First-principles data

## karrooite (MgTi2O5) in Cmcm, +1% biaxial strain in the (100) plane
DFT (PBEsol) results
remark: doubtful
conduction-band effective mass: 1.83 m_e

## CaPbTi$_2$O$_6$ in P4/mmm, no. 123, at 4 GPa
DFT (PBE) results
cell volume per atom: 12 A^3/atom

## IrPd$_3$GeSi$_3$ in Pm, no. 6
DFT (PBEsol) results
average nearest-neighbor distance at the 10-coordinate Pd site: 2.670 Å

## ordered Mg$_{0.4}$Zn$_{0.6}$O in Imm2, no. 44, +0.5% biaxial strain in the (001) plane
DFT-LDA results
orientationally averaged effective hole mass (harmonic average): 1.223 m_e